At the PBEsol level, LiCuCo2O4 (C2/m) shows a mean electron effective mass of 0.66 electron masses.
At the PBE level, Ca2NiWO6 (I4/m) (remark: doubtful) shows a mean electron effective mass of 0.68 electron masses.
According to PBE+D3(BJ), W2Se3Te (P3m1) ((0001)-plane biaxial strain: +1%) has a mean electron effective mass of 0.48 electron masses.
According to PBEsol, HfTiO4 (Pmmm) (+2.25% shear deformation between [100] and [001]) (remark: doubtful) has a mean electron effective mass of 0.95 electron masses.
According to r2SCAN+D3(BJ), wurtzite-derived MgGeN2 has a mean electron effective mass of 0.26 electron masses.
According to LDA, CaYGaO4 (I4mm) has a mean electron effective mass of 0.62 electron masses.
According to r2SCAN+rVV10, WMo3Se2Te6 (Imm2) has a mean electron effective mass of 0.76 electron masses.
According to PBEsol, LaBi2AlO6 (R3) has a mean electron effective mass of 0.88 electron masses.
According to LAK, Zr2GeO6 (P-3m1) has a mean electron effective mass of 1.38 electron masses.
According to PBE+U, TiWO5 (Pmc21) has a mean electron effective mass of 1.04 electron masses.
At the revTPSS level, Hf2TiSnO8 (P-42m) (remark: doubtful) shows a mean electron effective mass of 1.51 electron masses.
At the PBE level, Ga5ScN6 (P3m1) shows a mean electron effective mass of 0.19 electron masses.
At the PBE level, Cs3BrI2 (I4/mmm) shows a mean electron effective mass of 0.36 electron masses.
According to PBE, CdHgZn2S4 (P3m1) ((0001)-plane biaxial strain: -2%) has a mean electron effective mass of 0.11 electron masses.
At the r2SCAN+D4 level, Al4Se3S (P3m1) shows a mean electron effective mass of 0.70 electron masses.
At the rev-vdW-DF2 level, hexagonal BN (ε_biax = -4.5% in the (0001) plane, all other strains zero) shows a mean electron effective mass of 0.54 electron masses.
At the r2SCAN level, TaNbV2O10 (Pm) (remark: doubtful) shows a mean electron effective mass of 1.56 electron masses.
At the PBE level, Al2GaP2As (Imm2) (remark: doubtful) shows a mean electron effective mass of 0.35 electron masses.
According to r2SCAN, BaCaSn2O6 (P4/mmm) has a mean electron effective mass of 0.22 electron masses.
According to PBEsol, Sc2In2Al3N7 (Cm) (-0.75% biaxial strain in the (001) plane) has a mean electron effective mass of 0.80 electron masses.
According to PBEsol, HfSi5N8 (F-43m) has a mean electron effective mass of 0.49 electron masses.
At the LDA level, WMoTe4 (P-6m2) shows a mean electron effective mass of 0.46 electron masses.
At the SCAN level, LuNbO4 (P-4m2) (remark: doubtful) shows a mean electron effective mass of 0.67 electron masses.
According to BLYP, NaLiBa2As2 (P-62m) has a mean electron effective mass of 0.22 electron masses.